We ran r²SCAN on HSE06 geometries on La on Hf's site next to a vacancy of O in HfSiO4 (I41/amd) (charge -2, spin 1/2, about Cs symmetry, nucleus: La with 7 O at 2.32 to 2.62 Å, part of the defect, 3.41 Å from the atom with the most spin) (remark: hardly checked against measurements for such a metal; the isotropic part lacks core polarization) and found that its A_iso(¹³⁹La) is -4.25 MHz and its anisotropic HF constant b of ¹³⁹La (defined by A∥ = a + 2b) is -11.0 MHz.